DFT results

B1 O3 Sb1 [P1̄] / HSE / theoretical energy gap 3.96 eV
Cl1 Cr1 Li3 O4 [P4/nmm] / HSE / theoretical energy gap 3.98 eV
MoNi4Pt4 [I4/mmm] / r²SCAN / theoretical energy gap 0.00 eV
As1 Au1 S4 [P1̄] / HSE / theoretical energy gap 1.93 eV
NbNiCu [Imm2] / r²SCAN / theoretical energy gap 0.00 eV
C8H20N6S2 [Cc] / HSE / theoretical energy gap 4.70 eV
TlTiF5 [Imma] / HSE / theoretical energy gap 4.22 eV
Na2MgMnO4 [P2/m] / HSE / theoretical energy gap 3.00 eV